Simulation summary

Crystal & Symmetry & System & experimental value & Method & Remark & Result \\
\hline
Rb4IBr3F4 & Amm2 & - & - & r2SCAN & - & electron band mass 1.27 mₑ \\
ScAlN2 & R3m & +2% biaxial strain in the (0001) plane & - & PBEsol & - & E(ε) − E(0) 9.446 meV per atom; average in-plane normal stress (+ tensile, − compressive) 6.088 GPa \\
ZrS3 & P21/m & -1.5% uniaxial strain along [010] & unstrained ZrS3 (ZrSe3 type, P21/m): smallest direct gap = 2.57 eV (single crystal, E perpendicular to b, optical absorption) & GFN1-xTB (tight binding) & doubtful: it relaxed to a cell whose proportions differ from the given one's by over 8% & computed smallest valence-to-conduction band gap at the same k-point 1.150 eV \\
Al2 Ca3 Te6 & R3 & -2% (0001) biaxial strain & - & r2SCAN & doubtful: it relaxed to a cell whose proportions differ from the given one's by over 8% & E(ε) − E(0) -2.334 meV per atom; average in-plane normal stress (+ tensile, − compressive) 0.418 GPa \\
Hf1 Mg1 N2 & R$\bar{3}$m & - & - & M06 & - & computed energy band gap 3.13 eV \\
Ba4SnGeSeS7 & P1 & - & - & HSE06 & - & formation energy from the elements -1.60 eV/atom \\
Au1 S2 Sc1 & R$\bar{3}$m & - & - & r2SCAN & doubtful & electron band mass 0.42 mₑ \\
Rh4Fe & I4/m & - & - & MACE-MPA-0 (machine-learned potential) & not the ground state & elastic stiffness c44 168.1 GPa; Poisson's ratio from the Hill-averaged bulk and shear moduli 0.277; longitudinal wave velocity of the polycrystalline aggregate 6.134 km/s; polycrystalline shear wave velocity 3.407 km/s; Debye temperature Θ$_{D}$ from the average sound velocity 470.6 K \\